First-principles data

The reaction H2(g) + CH3* → H* + CH4(g) (exchange with a surface group; the molecule's H atom bonds to the surface group's C atom, and the rest of the molecule stays on the surface) at a surface Al atom on otherwise clean AlAs(110) (a neighbouring As bears H, 1.36 nm² cell) was studied in r2SCAN+rVV10 (remark: not checked against measurements), where its adsorption energy prior to reaction, negative for binding equals -0.12 eV, its energy change on going from the separated reactants to the separated products equals 0.15 eV, its reaction energy excluding product desorption (separated reactants to adsorbed products) equals -0.11 eV and its E$_{des}$ of the gaseous product equals 0.26 eV. Within rev-vdW-DF2, a single H-for-Al substitution in the terminating Al plane of RuAl(100) (H sits at the side of the vacancy, whose formation is included) (remark: this method missed its lab check on pure metals) is found to have a ΔE$_{sub}$ for H replacing Al, gas-phase ½ H$_2$ and solid Al references of 1.76 eV and a ΔE$_{seg}$ (this site minus the equivalent site at 5.8 Å depth) of -2.21 eV. Within ωB97X-D3(BJ), the product complex (PC) for the ligand exchange SnHCl$_3$(g) + AlH$_3$(g) → SnH$_2$Cl$_2$(g) + AlH$_2$Cl(g) (singlet) is found to have a Sn–Cl separation for the bond that undergoes scission in the reaction of 2.97 Å, a Sn–Cl Mayer BO (bond cleaved in the reaction) of 0.25, an Al–H separation for the bond that undergoes scission in the reaction of 3.60 Å, an Al–H Mayer BO (bond cleaved in the reaction) of 0.00, a Sn–H distance (bond formed in the reaction) of 1.68 Å and a tin-hydrogen bond order from Mayer analysis for the bond that the reaction forms of 0.93. Within HSE06 hybrid DFT, the In$_{Sn}$-In$_{Sn}$ complex in cassiterite (SnO$_2$) (charge -1, spin 1/2, about Cs symmetry, nucleus: Sn with 6 O at 2.01 to 2.12 Å, 2.12 Å from the atom with the most spin) is found to have a spin density integrated over the atom's Voronoi cell of -0.006 electrons, a spin-up minus spin-down s occupation in the atom's PAW sphere of -0.004 electrons, a PAW-sphere p spin population of the atom of -0.007 electrons, a d contribution to the site's PAW-sphere spin magnetisation of -0.002 electrons and a N$_f$↑ − N$_f$↓ in the atom's PAW sphere of 0.001 electrons. Within r2SCAN on r2SCAN+rVV10 geometries, a C atom (in C2H5N; bonded to 3 H and N) of the adsorbed product of the step NMe2* → MeN=CH2* + H* (earlier: NMe2 is adsorbed alone) on clean (111) surface of rhodium (coverage 1.01 per nm²) (remark: the product may have lower forms) is found to have an initial-state Bader charge of C (no core hole) of 0.43 e, an atoms-in-molecules (AIM) charge on C with the core vacancy present and its charge counted of -0.74 e and a ΔN$_{Bader}$ of the adsorbate (core-hole state minus ground state, overestimates charge transfer) of 0.60. Within r2SCAN meta-GGA, N trapped at a vacancy of Nb in NbAl$_3$ (I4/mmm) (remark: not checked against measurements) is found to have a log10 of the vacancy concentration per host atom required to trap 50% of the N at 100 °C of -19.0, a log10 of the vacancy concentration per host atom required to trap 50% of the N at 400 °C of -10.9 and a log10 of the vacancy concentration per host atom required to trap 50% of the N at 800 °C of -7.1. Cu grain-boundary diffusion in the Σ = 11 (113)[1$\bar{1}$0] symmetric tilt GB of FCC Al was studied in r2SCAN meta-GGA (remark: this method missed its lab check), where its total activation energy for diffusion along [1$\bar{1}$0] equals 1.07 eV, its total activation energy for diffusion along [33$\bar{2}$] equals 1.35 eV, its minimum activation energy over directions, referenced to bulk diffusion equals -0.31 eV and its ΔQ + E$_{seg}$ for the direction of lowest activation energy, with ΔQ = Q$_{gb}$ − Q$_{bulk}$ equals -0.36 eV. Within HISS + transition-state theory with a kT/h prefactor, a Si dangling bond (backed by three O) near the interface of SiO2 on Si(110) (4.3 Å into the amorphous SiO2 from interface 2, total charge 0, reaction: Si-H + H′2 → Si-H′ + HH′) (remark: one path at one site in one model; a doubtful saddle; an unconfirmed saddle; the same calculation in HSE06 missed its lab check) is found to have a log10 k$_f$ (k$_f$ in s⁻¹, ZPE-corrected) at 125 °C of -20.6, a log10 k$_f$ (k$_f$ in s⁻¹, ZPE-corrected) at 400 °C of -6.7, a log10 k$_r$ (s⁻¹, ZPE-corrected, T = 125 °C) of -21.9 and a log10 k$_r$ (s⁻¹, ZPE-corrected, T = 400 °C) of -7.4. Within HISS, a carbon dangling bond (three silicon neighbors) with added chlorine near the interface between Al$_2$O$_3$ and the (0001) face of 4H-SiC (1.1 Å into the 4H-SiC from interface 2, the C face, (000-1), of 4H-SiC against Al2O3) (remark: one site in one model; the site was built around H, so may be tight; a lower structure may be missing; the passivant also bonds to other atoms; not checked against measurements) is found to have an energy required to remove the Cl atom to a free neutral atom at fixed defect charge 0 of 0.40 eV and an E$_b$(Cl) (free-atom reference, E$_F$ = E$_V$ of 4H-SiC, positive if bound) of 0.40 eV. the gas-phase dissociation Ni(MeCp)H → NiH + MeCp was studied in CCSD(T)//ωB97X-D3(BJ) (remark: not checked against measurements), where its bond dissociation energy (BDE) at 0 K equals 3.11 eV. Within ωB97M-V//r2SCAN+rVV10, the reaction O-H* + SiH3(NiPr2) → O-SiH3* + HNiPr2 (first ligand exchange) on hydroxylated bixbyite In2O3(111), with 3.4 bridging OH per nm² (1.78 nm² cell) (remark: r2SCAN+rVV10 missed its lab check on barriers; a barrierless path may exist; a lower path may exist; the path ends above the lowest product, and the step's own rise may be far lower; the saddle may be that of another motion) is found to have an E$_a$,overall incl. desorption (largest energy increase from any state to a later one) of 1.31 eV. The ligand transfer Cl* + HCOOH → HCOO* + HCl, which hands HCOO to a top Ga atom (originally bonded to 3 N and 2 Cl) on GaN(0001) with 0.75 ML Cl (relative to top-layer Ga) (1.05 nm² cell) was studied in RPBE//r2SCAN+rVV10 (remark: not checked against measurements; other bonds change too; the polar slab has an unscreened field; the product has a lower form), where its energy change of reaction, separated reactants to products after desorption equals 0.64 eV. The ligand transfer F* + B(CH3)3 → CH3* + BF(CH3)2, which hands CH3 to a top Hf atom (originally bonded to 5 F and 1 O) on amorphous HfO2 with 6.7 F per nm² (1.19 nm² cell) was studied in transition-state theory on r2SCAN+rVV10 (remark: this method missed its lab check on barriers; a lower path may exist; one patch of a glass that a learned potential made; the products lie above the transition state; the surface is metastable, as it has a lower form), where its log10(rate/s⁻¹) per free site, from the gas at 1 Torr and 150 °C equals -4.8, its log10(rate/s⁻¹) per free site, from the gas at 1 Torr and 250 °C equals -3.9, its log10(rate/s⁻¹) per free site, from the gas at 1 Torr and 350 °C equals -3.3, its log10 of the kinetic constant in s⁻¹ for the adsorbed molecule passing over the barrier at 150 °C equals 1.4, its log10 of the kinetic constant in s⁻¹ for the adsorbed molecule passing over the barrier at 250 °C equals 3.7 and its log10 of the kinetic constant in s⁻¹ for the adsorbed molecule passing over the barrier at 350 °C equals 5.2. The band of the C-H stretch of CH2 bonded to C and N (the lower in wavenumber of 2 such; 3 modes per cell) at the reacting site after the step O-H* + Hf(NEt2)4 → O-Hf(NEt2)3* + HNEt2 on α-cristobalite SiO2(101) with 4.9 single silanols per nm² (1.6 nm² cell) was studied in r2SCAN+rVV10 (remark: such values missed their lab check in r2SCAN+rVV10; the product may have lower forms), where its harmonic wave number of the lowest-energy mode in the band equals 2918 cm-1, its maximum harmonic wavenumber among the band's modes equals 2934 cm-1, its harmonic vibrational frequency for an electric field normal to the surface equals 2923 cm-1 and its harmonic wavenumber ν̃ probed by an in-plane electric field equals 2930 cm-1. In on Zn's site next to a vacancy of Zn in wurtzite ZnO (P63mc) (in its lowest form at each charge) was studied in HSEsol (remark: not checked against measurements), where its trace of the relaxation volume tensor for q = +1, E$_F$ at the VBM equals 9.6 Å3, its Ω$_{rel}$ for q = +1 with E$_F$ at the conduction-band minimum equals 11.9 Å3, its biaxial strain coefficient of the formation energy ((001) plane, tensile strain positive) in charge state +1, Fermi energy at the valence-band maximum equals -165 meV/%, its strain derivative of the defect formation energy for uniaxial stress along [100] (tensile strain positive), charge state +1, E$_F$ at the VBM, minimum over defect orientations equals -48 meV/% and its max. dE_f/dε over orientations (uniaxial stress ∥ [100], tensile ε > 0, q = +1, E$_F$ = E$_{VBM}$) equals -44 meV/%. Within r2SCAN meta-GGA, the O$_{i}$-O$_{i}$ complex in cubic Y$_2$O$_3$ (Ia$\bar{3}$) (charge -2, C1 symmetry, local vibrational mode: the highest of 4, mainly a stretch of O-O) (remark: its lab check passed, but had no case like this) is found to have a harmonic wavenumber of 900 cm-1, a vibrational frequency in the harmonic approximation with both oxygen atoms of the defect as oxygen-18 rather than oxygen-16 of 877 cm-1 and a harmonic wavenumber after ¹⁶O → ¹⁸O isotope substitution at an O site 1.48 Å from the defect O atom of 873 cm-1.